Task: estimate the r²SCAN+rVV10 result for LiTl2HgBr5 (Cmc21, no. 36).
Answer: energy of formation -0.98 eV per atom